Formula, Symmetry, Method, net magnetic moment μ [μB per atom]
CsIn₂PuCl₆, #5, r2SCAN+U, 0.5
Co4Ni8Rh, C2/m, r²SCAN, 1.1
Pb₂InNpCl₈, #10, r2SCAN+U, 0.3
ScFePd₆, #225, r²SCAN, 0.5
LiCuNp₂O₂Te₂, #115, r²SCAN, 0.0
Ca₈Ag₂Ga, #8, r²SCAN, 0.0
Mg2CoGa, P63/mmc, r²SCAN, 0.0
Y₄CoAg, #216, r²SCAN, 0.0